Q: What does MACE-MPA-0 (machine-learned potential) give for Pt4ZnGa3Ge4 (No. 215)?
A: The longitudinal acoustic velocity (polycrystalline average) is 3.439 km s⁻¹, the transverse acoustic velocity vT in polycrystalline form is 1.315 km s⁻¹ and the θD from elastic constants is 169.3 K.

Q: What does OFR2 give for Al2ZrO5 (No. 63) (ε_biax = +0.5% in the (001) plane)?
A: The volume per atom is 11.2 Å³/atom.